DFT results

| Crystal | Method | Stretched O-Si bond length in the TS geometry (bond breaking) [angstrom] | TS imaginary mode frequency with a frozen slab (absolute value) [cm⁻¹] | net Bader charge of the adsorbate at the transition state [e] | ZPVE correction to the forward barrier height [eV] |
|---|---|---|---|---|---|
| cleavage of surface-bound SiO into adsorbed O and Si atoms on the Co/Si-terminated (100) facet of CoSi | rev-vdW-DF2 | 2.83 | 27 | -1.02 | -0.02 |